Computed values

When a surface Ga atom (bonded to 3 O, and to Cl of the adsorbate; 1.1 Å below the adsorbate-free surface's top heavy atom) beside reacted SiHCl3 (split into Cl2HSi (on O and Zn) and Cl (on Ga)) on clean amorphous InGaZnO<sub>4</sub> surface (adsorbed at an areal density of 0.86/nm²) is calculated with r2SCAN+rVV10 (remark: one small patch, and a learned potential made the glass; other products may be lower), the minimum Ga–O bond length is 1.81 Å, the longest Ga–O bond is 1.89 Å and the length of the Ga-Cl bond to the adsorbed species is 2.14 Å.
We ran r2SCAN+rVV10 on a surface Ga atom (bonded to 5 O, and to O of the adsorbate; 1.8 Å below the adsorbate-free surface's top heavy atom) beside the adsorbed product of the step O-H* + MoO2Cl2 → O-MoO2Cl* + HCl on hydroxyl-covered β-Ga<sub>2</sub>O<sub>3</sub>(010) slab with 5.8 terminal and 5.8 bridging OH per nm² of surface (adsorbed at an areal density of 0.73/nm²) (remark: the product may have lower forms) and found that its minimum Ga–O bond length is 1.90 Å, its longest Ga–O bond is 2.08 Å and its length of the Ga-O bond to the adsorbed species is 2.22 Å.